Simulation summary

r²SCAN+rVV10 on r²SCAN geometries gives an extra Zn atom in amorphous sp²-bonded BN (charge 0, mean over cells' lowest sites) (remark: not checked against measurements; the glass is a bond-switching model; the glass settled further in some cells) a solution energy referenced to bulk Zn of -0.16 eV and an incorporation energy relative to an isolated Zn atom of -1.85 eV.

rev-vdW-DF2//r²SCAN+rVV10 predicts that the reaction [C4H10O3P]* + Mo(PhEt)2 → [C4H10O3P]Mo(PhEt)* + PhEt (Mo(PhEt)2 = bis(ethylbenzene)molybdenum) at a full inhibitor layer of butylphosphonic acid (bound by BuPO3H2 + OH* → PC4H10O3* + H2O; 5.4 per nm²), less one molecule per cell, on amorphous Al2O3 surface with an OH density of 7.2 nm⁻² (1.11 nm² cell) (remark: not checked against measurements; from a constrained structure, not a true saddle; one patch of a glass that a learned potential made; the products lie above the transition state; the reference layer relaxed to a lower form; the slab has a lower form) has a TS energy relative to separated reactants of 1.90 eV.